ZrCu2SeI4 (I4) by r2SCAN meta-GGA => clamped-ion dielectric permittivity ε(∞) 8.35
NaSbS2 (R-3m) by r2SCAN meta-GGA => clamped-ion dielectric permittivity ε(∞) 8.73, lowest optical phonon frequency ω_opt(Γ) 18 cm^-1, maximum phonon frequency ω_max at Γ (with NAC) 287 cm^-1, average polar-mode frequency ⟨ω⟩ 18 cm^-1
Li2NaBr3 (Cmc2_1) by r2SCAN meta-GGA => clamped-ion dielectric permittivity ε(∞) 2.51, lowest optical phonon frequency ω_opt(Γ) 40 cm^-1, maximum phonon frequency ω_max at Γ (with NAC) 363 cm^-1, average polar-mode frequency ⟨ω⟩ 177 cm^-1
ZrVO7P (Pca2_1) by r2SCAN meta-GGA => clamped-ion dielectric permittivity ε(∞) 3.28, lowest optical phonon frequency 52 cm^-1, maximum phonon frequency ω_max at Γ (with NAC) 1240 cm^-1, greatest of the three principal refractive indices 1.82, largest principal Born effective charge of Zr 6.83 e
Ra2LaI2Br5 (P21/m) by r2SCAN meta-GGA => clamped-ion dielectric permittivity ε(∞) 3.88
LiNbI2Cl6 (P2/m) by r2SCAN meta-GGA => clamped-ion dielectric permittivity ε(∞) 4.01
MgPbSe2 (R-3m) by r2SCAN meta-GGA => clamped-ion dielectric permittivity ε(∞) 9.31, lowest optical phonon frequency 59 cm^-1, maximum phonon frequency ω_max at Γ (with NAC) 275 cm^-1, total hyperbolic bandwidth 161 cm^-1
AlGaIn2P4 (I-42m) by r2SCAN meta-GGA => clamped-ion dielectric permittivity ε(∞) 8.94, lowest optical phonon frequency ω_opt(Γ) 89 cm^-1, maximum phonon frequency ω_max at Γ (with NAC) 427 cm^-1